Simulation summary

Calculations on a (100) slab of MgAg₃ (thickness ~8 Å, Zn replacing the outermost Mg atoms) with PBEsol (remark: doubtful) yield a density of states within about 0.2 eV of the Fermi level of 0.341 states/eV per atom.
With PBEsol, we obtain for hcp Ag a density of states within about 0.2 eV of the Fermi level of 0.290 states/eV per atom and a mean Fermi velocity of 12.89 10⁵ m/s.
With vdW-DF2, we obtain for Ta₂VC₃ (space group Immm) a density of states within about 0.2 eV of the Fermi level of 0.457 states/eV per atom.
With PBE, we obtain for the (001) surface of FeB-type YNi (space group Pnma) (10.8 Å film) (remark: doubtful: the k-mesh, or the interpolation on it, may be too coarse) a density of states within about 0.2 eV of the Fermi level of 0.686 states/eV per atom.
Calculations on a (110) slab of Li (thickness ~7 Å, Ag replacing the outermost Li atoms) with PBE yield a density of states within about 0.2 eV of the Fermi level of 0.334 states/eV per atom.
With r2SCAN, we obtain for VFe (space group Pm-3m) (remark: doubtful) a density of states within about 0.2 eV of the Fermi level of 0.854 states/eV per atom, a mean Fermi velocity of 3.792 10⁵ m/s, a spin polarisation near the Fermi level of 50.98 % and a largest spin moment on one atom of 1.910 μB. Experimentally, VFe (Pm-3m) has an ordered moment of 0.9 μB (for Fe, ordered alloy, sublattice average, slight atomic disorder, neutron diffraction).
With LDA, we obtain for the (110) surface of TiVGe2Si2 (space group F222) (4.1 Å film) a density of states within about 0.2 eV of the Fermi level of 0.523 states/eV per atom.
Calculations on the (100) surface of Si3C2Ge (space group I-4m2) (6.5 Å film) with LDA yield a density of states within about 0.2 eV of the Fermi level of 0.196 states/eV per atom.
Calculations on the (11-20) surface of AlB2-type TaB2 (space group P6/mmm) (6.2 Å film) with rev-vdW-DF2 yield a density of states within about 0.2 eV of the Fermi level of 0.215 states/eV per atom.
Calculations on a TaFeP(010) slab (space group Pnma) (slab thickness = 7.1 Å) with LDA (remark: doubtful) yield a density of states within about 0.2 eV of the Fermi level of 0.834 states/eV per atom.
With LDA, we obtain for a NiSb₂(010) slab (space group Pnnm) (slab thickness = 15.9 Å) a density of states within about 0.2 eV of the Fermi level of 0.482 states/eV per atom.
With AM05, we obtain for the (010) surface of NiCuAl (space group Imm2) (6.6 Å film) a density of states within about 0.2 eV of the Fermi level of 0.538 states/eV per atom.
Calculations on a (110) slab of Au (thickness ~9 Å, Ag replacing the outermost Au atoms) with PBEsol yield a density of states within about 0.2 eV of the Fermi level of 0.327 states/eV per atom.
Calculations on Co2FeSi (space group Fm-3m) with LDA (remark: doubtful) yield a density of states within about 0.2 eV of the Fermi level of 1.082 states/eV per atom and a spin polarisation near the Fermi level of -62.15 %.
Calculations on an ordered W₀.₅Mo₀.₅Si₂(100) slab (space group C2/m) (slab thickness = 7.9 Å) with PBEsol yield a density of states within about 0.2 eV of the Fermi level of 0.557 states/eV per atom.
With PBE, we obtain for Fe₂CoNiB₂ (space group Fmm2) a density of states within about 0.2 eV of the Fermi level of 0.930 states/eV per atom, a spin polarisation near the Fermi level of -35.59 % and a largest spin moment on one atom of 1.899 μB.